DFT results

WC run on CuPt-ordered In0.5Ga0.5As (space group R3m, #160) finished: calculated band gap Eg = 0.00 eV [measured: In0.5Ga0.5As (alloy, F-43m): band gap 0.72 eV (polycrystal, 300 K, direct, n = 5e16 to 2.5e18 cm-3, photoconductivity)]